Relaxed structures from a DFT study of Sn on Ag's site at the 1/2⟨110⟩ edge dislocation in Ag (Fm-3m)

They can include metastable forms and reference structures, such as a clean host or a free molecule. Learned potentials proposed many of the starting structures, and made any amorphous part.

The defect in the dipole's cell (Ag743Sn), relaxed in PBEsol with the first 500 atoms held:
744
Lattice="44.7243 0 0 0.0742 28.0606 2.4825 0 0 9.93" pbc="T T T"
Ag 2.851 1.278 0.74
Ag 5.831 1.37 0.713
Ag 8.823 1.406 0.7
Ag 11.834 1.407 0.698
Ag 14.84 1.382 0.706
Ag 21.371 8.113 0.733
Ag 38.652 0.923 0.821
Ag 41.619 1.02 0.801
Ag 44.594 1.149 0.772
Ag 2.205 8.219 0.763
Ag 18.615 8.267 0.823
Ag 4.942 8.344 0.886
Ag 15.89 8.344 0.969
Ag 7.666 8.354 1.034
Ag 10.408 8.318 1.119
Ag 13.159 8.323 1.093
Ag 7.291 3.689 1.427
Ag 10.323 3.689 1.405
Ag 13.361 3.683 1.412
Ag 16.388 3.652 1.448
Ag 1.283 3.509 1.516
Ag 19.396 3.549 1.497
Ag 4.277 3.631 1.471
Ag 28.517 10.221 1.529
Ag 31.339 10.193 1.513
Ag 34.165 10.188 1.512
Ag 36.99 10.206 1.524
Ag 39.812 10.262 1.542
Ag 34.188 3.17 1.587
Ag 37.128 3.201 1.586
Ag 40.073 3.27 1.574
Ag 43.03 3.377 1.551
Ag 25.702 10.288 1.553
Ag 22.903 10.407 1.585
Ag 42.62 10.367 1.566
Ag 0.684 10.513 1.605
Ag 20.121 10.562 1.635
Ag 39.712 17.345 1.584
Ag 3.462 10.659 1.667
Ag 6.243 10.733 1.748
Ag 17.342 10.686 1.708
Ag 42.49 17.479 1.653
Ag 0.55 17.631 1.697
Ag 3.353 17.748 1.724
Ag 6.171 17.817 1.743
Ag 14.646 17.824 1.748
Ag 9.02 10.729 1.817
Ag 11.79 10.718 1.832
Ag 14.562 10.723 1.789
Ag 8.997 17.844 1.758
Ag 11.822 17.844 1.761
Ag 8.808 5.973 2.09
Ag 11.844 5.965 2.076
Ag 14.892 5.957 2.115
Ag 17.975 5.896 2.209
Ag 5.738 5.956 2.161
Ag 41.464 5.625 2.344
Ag 23.972 5.651 2.331
Ag 44.409 5.737 2.311
Ag 21.005 5.773 2.288
Ag 2.676 5.865 2.253
Ag 38.246 19.675 2.345
Ag 29.819 5.511 2.363
Ag 32.726 5.492 2.366
Ag 35.631 5.503 2.367
Ag 38.542 5.545 2.361
Ag 26.904 5.562 2.354
Ag 35.565 12.558 2.35
Ag 38.371 12.588 2.378
Ag 41.173 12.672 2.41
Ag 43.964 12.809 2.443
Ag 7.437 27.154 2.445
Ag 10.408 27.176 2.444
Ag 13.383 27.163 2.445
Ag 2.026 12.96 2.481
Ag 18.78 12.996 2.5
Ag 4.818 13.067 2.527
Ag 40.976 19.775 2.482
Ag 40.269 26.726 2.541
Ag 43.249 26.849 2.509
Ag 1.503 26.981 2.479
Ag 4.472 27.089 2.455
Ag 7.614 13.105 2.576
Ag 10.404 13.104 2.605
Ag 13.193 13.098 2.594
Ag 15.985 13.076 2.55
Ag 43.745 19.926 2.555
Ag 1.839 20.052 2.575
Ag 4.688 20.14 2.578
Ag 7.549 20.188 2.581
Ag 10.413 20.203 2.584
Ag 13.275 20.193 2.583
Ag 37.287 26.649 2.564
Ag 1.36 1.215 3.238
Ag 4.34 1.331 3.207
Ag 7.325 1.394 3.187
Ag 10.328 1.41 3.181
Ag 13.339 1.399 3.183
Ag 16.335 1.353 3.197
Ag 31.307 7.837 3.17
Ag 34.17 7.833 3.171
Ag 25.595 7.933 3.179
Ag 28.447 7.867 3.174
Ag 37.033 7.854 3.174
Ag 39.893 7.911 3.177
Ag 22.768 8.042 3.195
Ag 42.737 8.008 3.181
Ag 0.821 8.142 3.21
Ag 36.953 14.933 3.188
Ag 39.749 14.986 3.238
Ag 37.169 0.891 3.308
Ag 40.134 0.966 3.295
Ag 43.105 1.082 3.269
Ag 19.987 8.192 3.252
Ag 3.578 8.291 3.299
Ag 42.539 15.107 3.282
Ag 0.601 15.26 3.319
Ag 17.251 8.322 3.375
Ag 6.304 8.363 3.445
Ag 3.395 15.386 3.351
Ag 6.198 15.457 3.383
Ag 9.004 15.478 3.409
Ag 11.808 15.476 3.415
Ag 14.612 15.46 3.395
Ag 0.195 22.325 3.434
Ag 3.134 22.431 3.405
Ag 6.052 22.502 3.391
Ag 8.961 22.537 3.387
Ag 11.866 22.54 3.388
Ag 14.774 22.515 3.392
Ag 14.527 8.338 3.522
Ag 41.941 22.197 3.485
Ag 9.034 8.334 3.572
Ag 11.785 8.315 3.603
Ag 38.895 22.092 3.571
Ag 5.781 3.67 3.93
Ag 8.806 3.692 3.894
Ag 11.843 3.686 3.887
Ag 14.876 3.675 3.91
Ag 41.549 3.32 4.047
Ag 44.516 3.442 4.017
Ag 2.778 3.575 3.977
Ag 17.894 3.609 3.955
Ag 27.108 10.249 4.022
Ag 29.928 10.204 4.002
Ag 32.752 10.188 3.993
Ag 35.578 10.193 3.999
Ag 38.402 10.228 4.015
Ag 24.3 10.341 4.05
Ag 41.218 10.309 4.035
Ag 38.321 17.31 4.025
Ag 35.658 3.181 4.069
Ag 38.599 3.23 4.064
Ag 44.016 10.436 4.065
Ag 21.511 10.482 4.09
Ag 2.073 10.59 4.115
Ag 41.101 17.405 4.104
Ag 18.733 10.634 4.151
Ag 4.852 10.708 4.189
Ag 15.952 10.715 4.233
Ag 43.88 17.557 4.16
Ag 1.949 17.695 4.195
Ag 4.76 17.789 4.216
Ag 7.584 17.835 4.234
Ag 10.41 17.846 4.244
Ag 13.234 17.837 4.239
Ag 43.327 24.556 4.23
Ag 1.575 24.684 4.197
Ag 4.529 24.784 4.176
Ag 7.472 24.844 4.168
Ag 10.412 24.866 4.168
Ag 13.353 24.854 4.169
Ag 7.633 10.738 4.27
Ag 10.406 10.721 4.314
Ag 13.175 10.72 4.3
Ag 40.337 24.427 4.273
Ag 16.433 5.937 4.64
Ag 7.278 5.972 4.6
Ag 10.327 5.968 4.559
Ag 13.363 5.963 4.571
Ag 19.499 5.839 4.736
Ag 4.199 5.92 4.693
Ag 28.363 5.532 4.842
Ag 31.273 5.498 4.847
Ag 34.178 5.494 4.849
Ag 37.086 5.52 4.848
Ag 25.441 5.602 4.827
Ag 40.001 5.581 4.837
Ag 22.495 5.708 4.795
Ag 42.932 5.678 4.812
Ag 1.173 5.801 4.769
Ag 34.163 12.555 4.823
Ag 36.968 12.568 4.845
Ag 39.773 12.623 4.877
Ag 42.57 12.736 4.909
Ag 0.633 12.886 4.944
Ag 39.609 19.711 4.902
Ag 2.988 27.04 4.948
Ag 5.954 27.127 4.931
Ag 14.869 27.143 4.93
Ag 8.922 27.17 4.926
Ag 11.896 27.174 4.927
Ag 3.421 13.022 4.986
Ag 17.383 13.045 5.007
Ag 6.216 13.094 5.035
Ag 42.354 19.851 5.01
Ag 38.779 26.68 5.037
Ag 41.759 26.784 5.008
Ag 44.739 26.916 4.976
Ag 9.01 13.107 5.078
Ag 11.798 13.101 5.087
Ag 14.588 13.092 5.058
Ag 0.425 19.994 5.052
Ag 3.261 20.101 5.06
Ag 6.118 20.168 5.062
Ag 8.981 20.199 5.065
Ag 11.844 20.201 5.067
Ag 14.705 20.178 5.064
Ag 44.594 1.149 5.736
Ag 2.851 1.278 5.705
Ag 5.831 1.37 5.678
Ag 8.823 1.406 5.665
Ag 11.834 1.407 5.663
Ag 14.84 1.382 5.671
Ag 29.877 7.848 5.654
Ag 32.739 7.832 5.652
Ag 35.602 7.84 5.655
Ag 27.019 7.895 5.659
Ag 38.464 7.878 5.658
Ag 24.177 7.982 5.667
Ag 41.318 7.954 5.66
Ag 21.371 8.113 5.698
Ag 44.147 8.07 5.673
Ag 2.206 8.219 5.728
Ag 38.352 14.95 5.695
Ag 41.145 15.039 5.744
Ag 38.651 0.923 5.786
Ag 41.619 1.02 5.766
Ag 18.615 8.267 5.788
Ag 43.932 15.184 5.784
Ag 1.997 15.329 5.818
Ag 4.796 15.429 5.849
Ag 4.942 8.344 5.851
Ag 15.89 8.344 5.934
Ag 16.013 15.44 5.86
Ag 7.601 15.472 5.88
Ag 10.407 15.479 5.898
Ag 13.21 15.471 5.89
Ag 43.437 22.262 5.939
Ag 1.668 22.382 5.9
Ag 4.594 22.471 5.879
Ag 7.507 22.523 5.871
Ag 10.414 22.542 5.87
Ag 13.32 22.531 5.872
Ag 7.666 8.354 5.999
Ag 40.428 22.137 6.005
Ag 10.408 8.318 6.084
Ag 13.159 8.323 6.058
Ag 4.277 3.631 6.436
Ag 7.291 3.689 6.392
Ag 10.324 3.689 6.37
Ag 13.361 3.683 6.378
Ag 16.388 3.652 6.413
Ag 40.073 3.27 6.54
Ag 43.03 3.377 6.516
Ag 1.283 3.509 6.481
Ag 19.396 3.549 6.462
Ag 28.517 10.221 6.494
Ag 31.34 10.193 6.478
Ag 34.165 10.188 6.477
Ag 36.99 10.206 6.489
Ag 25.702 10.289 6.518
Ag 39.812 10.262 6.507
Ag 42.62 10.367 6.531
Ag 39.712 17.345 6.549
Ag 34.188 3.17 6.552
Ag 37.128 3.201 6.55
Ag 22.903 10.407 6.55
Ag 0.684 10.512 6.57
Ag 20.121 10.562 6.6
Ag 3.462 10.659 6.632
Ag 42.49 17.479 6.618
Ag 8.942 24.859 6.65
Ag 6.243 10.733 6.713
Ag 17.343 10.687 6.673
Ag 0.55 17.631 6.662
Ag 3.353 17.748 6.689
Ag 6.171 17.817 6.708
Ag 8.997 17.844 6.723
Ag 11.822 17.844 6.725
Ag 14.646 17.824 6.713
Ag 41.834 24.489 6.733
Ag 0.092 24.622 6.695
Ag 3.054 24.738 6.667
Ag 6.001 24.819 6.653
Ag 14.825 24.834 6.654
Ag 11.883 24.864 6.651
Ag 9.02 10.73 6.781
Ag 11.79 10.718 6.797
Ag 14.563 10.723 6.754
Ag 38.835 24.379 6.779
Ag 11.843 5.965 7.041
Ag 5.738 5.956 7.126
Ag 8.807 5.973 7.055
Ag 14.893 5.957 7.08
Ag 2.676 5.865 7.218
Ag 17.974 5.896 7.174
Ag 29.819 5.511 7.328
Ag 32.726 5.492 7.331
Ag 35.631 5.503 7.332
Ag 38.542 5.546 7.326
Ag 26.904 5.562 7.319
Ag 41.464 5.625 7.309
Ag 23.972 5.651 7.296
Ag 44.409 5.737 7.276
Ag 21.005 5.773 7.252
Ag 35.565 12.558 7.314
Ag 38.371 12.589 7.343
Ag 38.246 19.675 7.31
Ag 41.173 12.673 7.375
Ag 43.964 12.809 7.408
Ag 2.026 12.96 7.446
Ag 40.976 19.775 7.447
Ag 1.503 26.981 7.444
Ag 4.472 27.089 7.42
Ag 7.437 27.154 7.41
Ag 10.408 27.176 7.409
Ag 13.383 27.163 7.411
Ag 18.78 12.996 7.465
Ag 4.818 13.067 7.492
Ag 7.614 13.105 7.541
Ag 15.985 13.076 7.515
Ag 43.745 19.926 7.52
Ag 1.839 20.052 7.54
Ag 4.688 20.14 7.543
Ag 7.549 20.188 7.546
Ag 10.413 20.203 7.549
Ag 13.275 20.193 7.548
Ag 37.287 26.649 7.529
Ag 40.269 26.726 7.506
Ag 43.249 26.849 7.474
Ag 10.404 13.104 7.57
Ag 13.192 13.098 7.559
Ag 10.327 1.41 8.146
Ag 13.339 1.398 8.148
Ag 31.307 7.837 8.135
Ag 34.17 7.833 8.136
Ag 25.595 7.933 8.144
Ag 28.447 7.867 8.139
Ag 37.033 7.854 8.139
Ag 39.893 7.911 8.141
Ag 42.737 8.008 8.146
Ag 43.105 1.082 8.234
Ag 1.36 1.215 8.203
Ag 4.34 1.331 8.172
Ag 7.325 1.394 8.152
Ag 16.335 1.353 8.162
Ag 22.768 8.043 8.16
Ag 0.821 8.142 8.175
Ag 19.987 8.192 8.217
Ag 36.954 14.932 8.153
Ag 39.749 14.986 8.203
Ag 42.539 15.107 8.247
Ag 37.169 0.891 8.273
Ag 40.134 0.966 8.26
Ag 3.578 8.291 8.264
Ag 17.251 8.322 8.34
Ag 0.601 15.26 8.284
Ag 3.395 15.386 8.316
Ag 6.198 15.457 8.348
Ag 6.304 8.363 8.41
Ag 9.004 15.478 8.374
Ag 11.808 15.476 8.38
Ag 14.612 15.46 8.36
Ag 41.941 22.198 8.45
Ag 0.196 22.325 8.399
Ag 3.134 22.43 8.37
Ag 6.052 22.502 8.356
Ag 8.961 22.537 8.352
Ag 11.866 22.54 8.353
Ag 14.774 22.515 8.357
Ag 9.034 8.333 8.537
Ag 14.527 8.338 8.487
Ag 38.895 22.092 8.536
Ag 11.785 8.315 8.568
Ag 2.778 3.575 8.942
Ag 17.894 3.609 8.92
Ag 5.782 3.67 8.895
Ag 8.805 3.692 8.86
Ag 11.843 3.686 8.852
Ag 14.877 3.675 8.874
Ag 35.658 3.181 9.034
Ag 38.599 3.23 9.029
Ag 41.55 3.319 9.012
Ag 44.516 3.442 8.982
Ag 27.108 10.249 8.987
Ag 29.928 10.204 8.967
Ag 32.752 10.188 8.958
Ag 35.578 10.193 8.964
Ag 38.402 10.228 8.98
Ag 24.3 10.341 9.015
Ag 41.218 10.309 9
Ag 44.016 10.436 9.03
Ag 38.321 17.309 8.989
Ag 21.51 10.483 9.055
Ag 2.073 10.59 9.08
Ag 18.732 10.634 9.116
Ag 41.101 17.405 9.068
Ag 43.88 17.557 9.124
Ag 4.529 24.783 9.141
Ag 7.472 24.844 9.133
Ag 10.413 24.866 9.133
Ag 13.353 24.854 9.134
Ag 4.852 10.708 9.154
Ag 7.633 10.737 9.235
Ag 15.952 10.715 9.198
Ag 1.949 17.695 9.159
Ag 4.761 17.789 9.18
Ag 7.584 17.835 9.198
Ag 10.41 17.847 9.208
Ag 13.234 17.837 9.203
Ag 40.337 24.427 9.238
Ag 43.327 24.556 9.195
Ag 1.575 24.684 9.162
Ag 10.405 10.721 9.279
Ag 13.175 10.721 9.265
Ag 10.328 5.968 9.524
Ag 13.363 5.963 9.535
Ag 16.434 5.937 9.606
Ag 7.278 5.973 9.566
Ag 1.173 5.801 9.734
Ag 19.5 5.839 9.701
Ag 4.199 5.92 9.658
Ag 28.363 5.532 9.807
Ag 31.273 5.498 9.812
Ag 34.178 5.494 9.814
Ag 37.086 5.52 9.813
Ag 25.441 5.602 9.792
Ag 40.001 5.581 9.802
Ag 22.495 5.708 9.76
Ag 42.932 5.678 9.777
Ag 34.163 12.555 9.788
Ag 36.968 12.568 9.81
Ag 39.773 12.623 9.842
Ag 42.57 12.736 9.874
Ag 0.633 12.886 9.909
Ag 39.609 19.711 9.866
Ag 44.739 26.916 9.94
Ag 2.988 27.04 9.912
Ag 5.954 27.127 9.895
Ag 14.869 27.143 9.894
Ag 8.921 27.17 9.89
Ag 11.896 27.174 9.892
Ag 3.421 13.022 9.951
Ag 17.383 13.045 9.972
Ag 6.216 13.094 10
Ag 9.01 13.106 10.043
Ag 14.588 13.092 10.023
Ag 42.354 19.851 9.974
Ag 0.425 19.994 10.016
Ag 3.261 20.101 10.024
Ag 6.118 20.168 10.026
Ag 8.981 20.199 10.029
Ag 11.844 20.201 10.031
Ag 14.705 20.178 10.028
Ag 38.779 26.68 10.001
Ag 41.759 26.784 9.972
Ag 11.798 13.101 10.052
Ag 29.877 7.848 10.619
Ag 32.739 7.832 10.617
Ag 35.602 7.84 10.62
Ag 27.019 7.895 10.624
Ag 38.464 7.878 10.623
Ag 24.177 7.982 10.632
Ag 41.318 7.954 10.625
Ag 44.147 8.07 10.638
Ag 38.352 14.95 10.66
Ag 41.145 15.039 10.708
Ag 43.932 15.184 10.748
Ag 1.997 15.329 10.782
Ag 4.796 15.429 10.813
Ag 16.014 15.439 10.824
Ag 7.601 15.472 10.844
Ag 4.595 22.471 10.843
Ag 7.507 22.523 10.835
Ag 10.414 22.542 10.834
Ag 13.32 22.531 10.836
Ag 10.406 15.479 10.862
Ag 13.21 15.471 10.854
Ag 43.437 22.262 10.903
Ag 1.668 22.382 10.864
Ag 40.428 22.137 10.969
Ag 3.054 24.739 11.631
Ag 6.002 24.819 11.617
Ag 14.825 24.834 11.618
Ag 8.943 24.859 11.614
Ag 11.883 24.864 11.615
Ag 38.835 24.379 11.743
Ag 41.834 24.489 11.697
Ag 0.092 24.622 11.659
Ag 17.828 1.31 0.728
Ag 26.77 0.948 0.809
Ag 29.738 0.884 0.82
Ag 32.714 0.861 0.827
Ag 35.688 0.872 0.828
Ag 23.797 1.055 0.787
Ag 20.814 1.188 0.759
Ag 22.386 3.414 1.538
Ag 28.304 3.217 1.58
Ag 31.246 3.177 1.584
Ag 25.354 3.296 1.565
Ag 25.828 17.359 1.585
Ag 23.046 17.503 1.649
Ag 20.264 17.663 1.692
Ag 17.462 17.767 1.722
Ag 30.025 19.704 2.198
Ag 32.774 19.715 2.151
Ag 35.521 19.686 2.209
Ag 32.761 12.555 2.338
Ag 27.293 19.671 2.33
Ag 27.155 12.607 2.385
Ag 29.958 12.568 2.352
Ag 24.356 12.701 2.421
Ag 21.567 12.85 2.457
Ag 24.546 19.779 2.469
Ag 21.788 19.959 2.547
Ag 25.292 26.756 2.524
Ag 22.306 26.887 2.495
Ag 19.325 27.017 2.47
Ag 16.354 27.113 2.452
Ag 18.975 20.079 2.568
Ag 16.131 20.155 2.577
Ag 31.284 26.635 2.569
Ag 34.296 26.628 2.576
Ag 28.281 26.664 2.552
Ag 19.319 1.255 3.226
Ag 28.582 14.944 3.191
Ag 31.373 14.934 3.153
Ag 34.161 14.927 3.152
Ag 25.787 15.002 3.244
Ag 28.252 0.908 3.299
Ag 31.228 0.872 3.308
Ag 34.204 0.864 3.312
Ag 25.286 0.994 3.281
Ag 22.305 1.121 3.258
Ag 22.997 15.137 3.286
Ag 20.21 15.296 3.321
Ag 17.414 15.406 3.359
Ag 20.615 22.36 3.427
Ag 17.687 22.456 3.402
Ag 23.557 22.226 3.467
Sn 26.69 22.123 3.59
Ag 29.819 22.07 3.676
Ag 32.804 22.067 3.681
Ag 35.828 22.057 3.652
Ag 30 17.31 3.948
Ag 32.771 17.313 3.92
Ag 35.542 17.297 3.95
Ag 23.873 3.349 4.035
Ag 20.893 3.482 4.001
Ag 27.22 17.319 4.026
Ag 29.775 3.192 4.065
Ag 32.718 3.171 4.068
Ag 26.83 3.25 4.057
Ag 24.437 17.423 4.104
Ag 21.659 17.591 4.156
Ag 18.866 17.722 4.19
Ag 16.055 17.801 4.218
Ag 22.212 24.597 4.22
Ag 19.246 24.719 4.191
Ag 16.296 24.806 4.175
Ag 34.312 24.346 4.35
Ag 28.285 24.384 4.327
Ag 37.332 24.352 4.32
Ag 25.187 24.471 4.262
Ag 31.293 24.361 4.351
Ag 31.399 19.716 4.646
Ag 34.151 19.704 4.65
Ag 31.359 12.561 4.825
Ag 28.662 19.675 4.753
Ag 36.886 19.67 4.754
Ag 25.755 12.646 4.887
Ag 28.556 12.582 4.851
Ag 22.961 12.772 4.922
Ag 25.918 19.707 4.903
Ag 17.838 27.071 4.942
Ag 20.174 12.929 4.96
Ag 23.176 19.879 5.007
Ag 20.387 20.026 5.045
Ag 26.787 26.7 5.017
Ag 29.79 26.654 5.048
Ag 23.794 26.823 4.994
Ag 20.811 26.957 4.967
Ag 17.555 20.123 5.055
Ag 32.797 26.634 5.059
Ag 35.796 26.634 5.054
Ag 32.767 14.93 5.63
Ag 35.557 14.926 5.649
Ag 20.813 1.189 5.724
Ag 17.827 1.311 5.693
Ag 29.977 14.94 5.651
Ag 27.184 14.968 5.7
Ag 24.392 15.065 5.749
Ag 26.769 0.941 5.775
Ag 29.737 0.881 5.786
Ag 32.717 0.864 5.794
Ag 35.69 0.874 5.794
Ag 23.799 1.051 5.752
Ag 21.605 15.222 5.787
Ag 18.813 15.359 5.822
Ag 22.099 22.299 5.932
Ag 19.15 22.413 5.895
Ag 16.229 22.49 5.877
Ag 25.099 22.162 6.023
Ag 37.359 22.065 6.098
Ag 28.286 22.084 6.158
Ag 31.298 22.072 6.171
Ag 34.309 22.06 6.156
Ag 31.385 17.315 6.409
Ag 34.155 17.307 6.41
Ag 28.303 3.214 6.544
Ag 31.245 3.175 6.548
Ag 25.354 3.293 6.53
Ag 22.387 3.412 6.502
Ag 28.609 17.314 6.468
Ag 36.931 17.295 6.466
Ag 25.829 17.365 6.553
Ag 23.051 17.509 6.617
Ag 20.266 17.664 6.657
Ag 17.462 17.768 6.687
Ag 23.709 24.526 6.722
Ag 20.726 24.661 6.687
Ag 17.77 24.768 6.664
Ag 35.823 24.342 6.821
Ag 26.732 24.397 6.767
Ag 29.782 24.368 6.826
Ag 32.804 24.353 6.838
Ag 32.775 19.714 7.117
Ag 30.024 19.708 7.167
Ag 35.521 19.686 7.175
Ag 29.958 12.569 7.318
Ag 32.761 12.555 7.303
Ag 27.291 19.696 7.304
Ag 27.155 12.61 7.351
Ag 24.357 12.705 7.387
Ag 21.567 12.852 7.422
Ag 24.559 19.797 7.446
Ag 19.323 27.019 7.437
Ag 16.353 27.113 7.417
Ag 21.791 19.96 7.514
Ag 18.975 20.08 7.533
Ag 16.131 20.155 7.542
Ag 31.292 26.64 7.539
Ag 34.3 26.631 7.542
Ag 28.281 26.664 7.512
Ag 25.294 26.751 7.484
Ag 22.303 26.888 7.463
Ag 31.374 14.932 8.117
Ag 34.162 14.927 8.116
Ag 25.285 0.992 8.248
Ag 22.309 1.118 8.221
Ag 19.321 1.254 8.191
Ag 28.582 14.949 8.156
Ag 25.787 15.01 8.209
Ag 28.252 0.905 8.265
Ag 31.224 0.866 8.271
Ag 34.203 0.863 8.277
Ag 22.998 15.141 8.251
Ag 20.21 15.297 8.286
Ag 17.414 15.406 8.323
Ag 23.592 22.23 8.438
Ag 20.619 22.359 8.391
Ag 17.687 22.456 8.367
Ag 26.667 22.114 8.541
Ag 29.777 22.073 8.64
Ag 32.801 22.066 8.648
Ag 35.83 22.057 8.616
Ag 30.001 17.309 8.912
Ag 32.771 17.312 8.885
Ag 35.542 17.297 8.914
Ag 29.775 3.191 9.028
Ag 32.717 3.169 9.033
Ag 26.831 3.251 9.02
Ag 23.873 3.35 8.999
Ag 20.894 3.481 8.966
Ag 27.22 17.327 8.992
Ag 24.438 17.429 9.07
Ag 21.66 17.593 9.121
Ag 16.295 24.806 9.14
Ag 18.865 17.721 9.155
Ag 16.054 17.8 9.183
Ag 25.217 24.453 9.213
Ag 22.216 24.593 9.181
Ag 19.247 24.718 9.156
Ag 34.313 24.344 9.316
Ag 28.244 24.366 9.266
Ag 31.286 24.354 9.313
Ag 37.332 24.352 9.284
Ag 31.399 19.713 9.609
Ag 34.15 19.704 9.615
Ag 28.658 19.684 9.705
Ag 36.886 19.67 9.719
Ag 28.556 12.583 9.815
Ag 31.359 12.559 9.79
Ag 25.755 12.648 9.851
Ag 22.961 12.773 9.886
Ag 20.173 12.928 9.924
Ag 25.93 19.728 9.858
Ag 20.814 26.955 9.931
Ag 17.838 27.071 9.907
Ag 23.183 19.883 9.967
Ag 20.387 20.023 10.008
Ag 17.555 20.122 10.02
Ag 29.777 26.643 10.006
Ag 32.792 26.629 10.024
Ag 35.796 26.634 10.02
Ag 26.786 26.7 9.982
Ag 23.802 26.816 9.954
Ag 29.979 14.937 10.615
Ag 32.768 14.929 10.594
Ag 35.557 14.925 10.614
Ag 27.185 14.967 10.665
Ag 24.391 15.064 10.713
Ag 21.603 15.218 10.75
Ag 18.813 15.359 10.787
Ag 16.229 22.49 10.843
Ag 25.079 22.162 10.934
Ag 22.095 22.296 10.889
Ag 19.151 22.411 10.858
Ag 28.243 22.082 11.053
Ag 31.291 22.069 11.125
Ag 34.31 22.06 11.119
Ag 37.36 22.064 11.064
Ag 28.613 17.308 11.43
Ag 31.388 17.313 11.373
Ag 34.156 17.305 11.375
Ag 36.931 17.294 11.431
Ag 20.729 24.659 11.65
Ag 17.769 24.767 11.629
Ag 26.72 24.411 11.705
Ag 23.706 24.525 11.676
Ag 32.798 24.349 11.8
Ag 35.823 24.341 11.786
Ag 29.768 24.357 11.774
